r2SCAN+rVV10 predicts that CrK$_3$Pu$_2$Te$_6$ (space group No. 12) has a local magnetic moment on Cr of 3.34 μB and a local magnetic moment on Pu of 4.96 μB.
r2SCAN+U+rVV10 predicts that Al$_2$Br$_6$I$_2$Ti (space group No. 12) has a mean Ti spin magnetic moment including the spin polarization it induces of 2 μB.
r2SCAN meta-GGA gives AgAuNb$_2$S$_4$ (space group No. 164) an abs. cross section per particle volume (small sphere in water, 400–700 nm) of 9.6 μm²/μm³ and an abs. cross section per particle volume (small sphere in water, 700–1350 nm) of 2.9 μm²/μm³.
r2SCAN meta-GGA predicts that Al$_3$Cu$_2$FeScZr$_2$ (space group No. 38) has a modulus of the copper nuclear quadrupole coupling e²Qq/h of 23.5 MHz and a position of the highest-frequency peak in the copper NQR spectrum of 13.6 MHz.
r2SCAN+rVV10 gives Sr2PtBi2 (space group C2/m) an intraband plasma frequency of 2.43 eV, a Fermi-surface rms average of v$_F$ of 4.38 ×10⁵ m/s, a resistivity–mean free path product (ρλ) of 39.7 ×10⁻¹⁶ Ω m², a lowest free-carrier plasma energy of 1.94 eV, an ω$_p$,max of 2.96 eV and a resistivity–mean free path product along the best axis of 28.6 ×10⁻¹⁶ Ω m².
r2SCAN+rVV10 shifted to the HSE06 gap gives In$_2$P$_2$S$_6$ (space group No. 7) a n(589 nm) at 15° from the a axis of 2.56, a refractive index along the b axis at 589 nm of 2.88 and a refractive index n for 589 nm light polarised at 49° to the c axis of 2.89.
r2SCAN+U predicts that CrF$_5$Fe (space group No. 2) has a mean Fe spin magnetic moment including the spin polarization it induces of 4 μB.
r2SCAN+rVV10 predicts that α-MoO3 (space group Pnma) has a rate of change of the band gap with pressure of -15.5 meV/GPa, a calculated V(dE_g/dV) of 0.64 eV, a calculated logarithmic volume derivative of the minimum direct bandgap of 1.39 eV and an incompressibility K of 41.4 GPa.
r2SCAN+U predicts that Ba2NdMoO6 (space group C2/m) has a second-order elastic constant C$_{44}$ of 23.9 GPa, a second-order elastic constant C$_{55}$ of 80.2 GPa, a second-order elastic constant C$_{66}$ of 27.9 GPa, a second-order elastic constant C$_{15}$ of 22.1 GPa, a second-order elastic constant C$_{25}$ of -22.4 GPa and a second-order elastic constant C$_{35}$ of -12.8 GPa.
r2SCAN+U gives RbAlCrF6 (space group Imma) a number of electrons in occupied 2p states per F atom of 5.7 and a centroid of the occupied F 2p PDOS (E$_{VBM}$ = 0) of -6.43 eV.
r2SCAN meta-GGA gives Sc3MgHf2 (space group P4/mmm) an abs. cross section per particle volume (small sphere in water, 400–700 nm) of 21 μm²/μm³ and an abs. cross section per particle volume (small sphere in water, 700–1350 nm) of 5.7 μm²/μm³.
r2SCAN meta-GGA predicts that Hf$_6$RuZn$_5$ (space group No. 65) has an ε$_2$^inter(3 eV) of 14 and an ε$_2$^inter(5 eV) of 9.6.
r2SCAN+rVV10 gives AlAs$_3$Ba$_3$ (space group No. 62) a mean net atomic charge of Ba from Bader analysis of 1.30 e, a mean net atomic charge of Al from Bader analysis of 1.78 e and a mean net atomic charge of As from Bader analysis of -1.89 e.
r2SCAN+U gives BaMnO2Cl (space group Cmcm) a separation of the two highest valence bands in the VBM spin channel of 0.13 eV.
r2SCAN shifted to the HSE06 gap predicts that Ga$_2$InS$_6$Y (space group No. 15) has a refractive index along the b axis at 589 nm of 2.58, a n(589 nm) at 25° from the a axis of 2.62 and a refractive index n for 589 nm light polarised at 37° to the c axis of 2.66.
r2SCAN meta-GGA predicts that Au$_5$In$_4$ (space group No. 12) has a mean net atomic charge of Au from Bader analysis of -0.52 e and a mean net atomic charge of In from Bader analysis of 0.65 e.
r2SCAN meta-GGA predicts that the Mössbauer signal from 193Ir nuclei in Ir$_6$MnW (space group No. 123) has a mean IS (vs. metallic Ir) of 0.43 mm/s.
r2SCAN meta-GGA predicts that IrMnNi$_2$ (space group No. 123) has a mean net atomic charge of Mn from Bader analysis of 0.84 e, a mean net atomic charge of Ni from Bader analysis of 0.00 e and a mean net atomic charge of Ir from Bader analysis of -0.84 e.
r2SCAN+rVV10 gives CuRbSeTe$_2$Ti (space group No. 11) a mean net atomic charge of Rb from Bader analysis of 0.79 e, a mean net atomic charge of Cu from Bader analysis of 0.19 e, a mean net atomic charge of Ti from Bader analysis of 1.62 e, a mean net atomic charge of Te from Bader analysis of -0.77 e and a mean net atomic charge of Se from Bader analysis of -1.06 e.
r2SCAN+rVV10 predicts that PdSr$_3$ (space group No. 63) has a V$_{zz}$(Pd) of -4.67 ×10²¹ V/m², a (V$_{xx}$ − V$_{yy}$)/V$_{zz}$ at the Pd site of 0.94, a modulus of the palladium nuclear quadrupole coupling e²Qq/h of 74.5 MHz and a position of the highest-frequency peak in the palladium NQR spectrum of 19.9 MHz.
r2SCAN meta-GGA gives Au$_5$Sc$_3$ (space group No. 189) an ε$_2$^inter(0.5 eV) of 95, an ε$_2$^inter(0.75 eV) of 44, an ε$_2$^inter(1 eV) of 37, an ε$_2$^inter(1.25 eV) of 27, an ε$_2$^inter(1.5 eV) of 15 and an ε$_2$^inter(2 eV) of 17.
r2SCAN meta-GGA predicts that AgO$_2$Tl (space group No. 166) has an ε$_2$^inter(0.5 eV) of 0.28, an ε$_2$^inter(0.75 eV) of 0.45, an ε$_2$^inter(1 eV) of 0.46, an ε$_2$^inter(1.25 eV) of 0.37, an ε$_2$^inter(1.5 eV) of 0.33 and an ε$_2$^inter(2 eV) of 0.99.
r2SCAN meta-GGA gives TaAlGe (space group Fdd2) a (ρλ)_max (worst transport axis) of 18.3 ×10⁻¹⁶ Ω m².
r2SCAN+rVV10 predicts that C16H10BrNO4 (space group P-1) has an E_above_hull of 417 meV per atom, an atomization energy per atom of 5.20 eV per atom and a crystallographic density D$_x$ of 1.80 g/cm3.
r2SCAN meta-GGA gives AlRu$_2$Y$_2$ (space group No. 15) a V$_{zz}$(Al) of -2.91 ×10²¹ V/m², a (V$_{xx}$ − V$_{yy}$)/V$_{zz}$ at the Al site of 0.44, a modulus of the aluminum nuclear quadrupole coupling e²Qq/h of 10.3 MHz and a position of the highest-frequency peak in the aluminum NQR spectrum of 2.99 MHz.
r2SCAN meta-GGA gives Al$_2$Ti$_3$Zn (space group No. 123) a net magnetic moment μ of 0.3 μB/atom.
r2SCAN+rVV10 predicts that C$_{14}$H$_{10}$N$_2$O$_2$ (space group No. 2) has a nearest-neighbour bond length d(C–H) of 1.08 Å, a nearest-neighbour bond length d(C–O) of 1.21 Å, a nearest-neighbour bond length d(C–N) of 1.32 Å and a minimum C–C interatomic distance of 1.38 Å.
r2SCAN meta-GGA predicts that Mn6Ge2CN (space group P-4m2) has a logarithmic volume derivative of the magnetic moment of 0.80 and an incompressibility K of 104 GPa.
r2SCAN meta-GGA gives famatinite-type AsCu$_3$Se$_4$ an unscreened plasma energy of the conduction electrons of 1.87 eV, a lowest of the three principal unscreened plasma energies of 1.72 eV, a lowest volume plasmon energy E$_p$ of 17.19 eV, a solar absorptance at zero transmittance of 65 %, a VLT (10 nm film) of 44 % and a hyperbolic window width of 0.00 eV.
r2SCAN+U predicts that AgCu6VMo5O24 (space group P1) has an E$_f$ of -1.5 eV per atom.
HSE06 hybrid DFT predicts that CoSc$_6$Te$_5$ (space group No. 12) has a calculated minimum direct band gap of 0.39 eV.
r2SCAN meta-GGA predicts that K(H3PO4)(H2PO4) (space group P21/c) has a number of electrons in occupied 2p states per O atom of 5.0 and a centroid of the occupied O 2p PDOS (E$_{VBM}$ = 0) of -2.75 eV.